In6GaP7 in R3m | DFT-PBE | mean electron effective mass: 0.07 m_e
monoclinic GeSi₃ in Cm, -0.75% [100] uniaxial strain | DFT (LDA) | mean electron effective mass: 0.27 m_e
rhombohedral Ta₂AgLiO₆ in R3, -1.5% biaxial strain parallel to (0001) | DFT-PBE | mean electron effective mass: 0.91 m_e
rhombohedral ZnY₂O₄ in R3m, -3% biaxial strain parallel to (112̄0) | DFT-PBE | mean electron effective mass: 0.40 m_e
orthorhombic Ti₂HfPb₃O₉ in Pmm2 | DFT-r2SCAN (remark: doubtful) | mean electron effective mass: 1.24 m_e
monoclinic AlInYN₃ in P2₁, +2.4% [100]/[010] shear strain | DFT-PBE | mean electron effective mass: 0.39 m_e
monoclinic Fe₂GeS₂Se in Pc, -2.4% [001] uniaxial strain | DFT-PBEsol (remark: doubtful) | mean electron effective mass: 1.28 m_e
hexagonal titania in P6₂22, -1% biaxial strain parallel to (101̄0) | optB88-vdW | mean electron effective mass: 1.22 m_e; vs experimental value: unstrained TiO2 (anatase, I41/amd): electron mass = 1 m_e (smallest effective mass, slightly oxygen-deficient)
Li2Sr6SbAsO12 in R-3, +1.6% biaxial strain in the (11-20) plane | r²SCAN+SOC | mean electron effective mass: 0.44 m_e
Sr2HfSnO6 in I4/m | DFT-PBEsol | mean electron effective mass: 0.38 m_e
hexagonal ZnK₆Se₄ in P6₃mc, +1.5% biaxial strain parallel to (0001) | DFT-PBE | mean electron effective mass: 0.28 m_e
orthorhombic lead hafnate in Pbam | DFT-r2SCAN | mean electron effective mass: 0.35 m_e
orthorhombic ZrAg₂BaTe₄ in Cmm2, 4 GPa | GLLB-SC | mean electron effective mass: 0.34 m_e
MnPbCl₂I₂, free-standing 2D crystal, strained +2.4% along both in-plane axes | DFT-PBEsol (remark: doubtful) | mean electron effective mass: 2.64 m_e
tetragonal TiHfPb₂O₆ in P4mm | DFT-r2SCAN | mean electron effective mass: 0.90 m_e
monoclinic silver(I) phosphate in C2/c, (010) biaxial strain, ε∥ = +2%, ε⊥ = 0 | DFT-PBE | mean electron effective mass: 0.56 m_e
monoclinic InSc₅N₆ in C2/m | DFT-PBEsol (remark: doubtful) | mean electron effective mass: 0.43 m_e
rhombohedral Zr₂HfLa₄O₁₂ in R3̄, +2% [112̄0] uniaxial strain, lateral dimensions fixed | DFT-PBEsol | mean electron effective mass: 1.46 m_e
trigonal BiCuSbCl in P3m1, 0.5 GPa | DFT (LDA) | mean electron effective mass: 0.29 m_e
tetragonal tungstic oxide in P4/nmm, -1.5% biaxial strain parallel to (001) | DFT-PBEsol (remark: doubtful) | mean electron effective mass: 0.25 m_e; vs experimental value: unstrained WO3 (P21/c): electron mass = 0.9 m_e (298 K, approximate value)
α-quartz silicon dioxide in P3₁21, -1.2% biaxial strain parallel to (0001) | revPBE | mean electron effective mass: 0.50 m_e; vs experimental value: SiO2 (amorphous): electron mass = 0.5 m_e (film, tunnelling effective mass, thermally grown thin oxide, Fowler-Nordheim tunnelling)
trigonal MoW₂O₉ in P3̄m1 | DFT-PBE (remark: doubtful: the gap is so narrow that the bands may be inverted) | mean electron effective mass: 0.21 m_e
Li4AgF5 in C2/m, +1.5% biaxial strain in the (001) plane, other dimensions held | DFT-PBEsol | mean electron effective mass: 1.02 m_e
monoclinic Ge₅Si₉ in C2, (001) biaxial strain, ε∥ = +1.6%, ε⊥ = 0 | DFT-PBE | mean electron effective mass: 0.28 m_e